compound  space group  system  method  remark  p-orbital spin population in the atom's PAW sphere [electrons]
alpha-quartz silica  -  sulfur-magnesium pair (SO–MgSi), charge +1, spin 1/2, about C1 symmetry, nucleus: O with 1 Si at 1.57 Å and 1 Mg at 1.84 Å, 3.06 Å from the atom with the most spin  HSE  this charge is never the stable one  0.006
monoclinic HfO2  P21/c  Rh on Hf's site, charge +2, spin 3/2, about C1 symmetry, nucleus: O with 1 Rh at 1.90 Å and 2 Hf at 2.11 to 2.17 Å, 1.9 Å from the atom with the most spin  HSE  a lower, rearranged state exists  0.115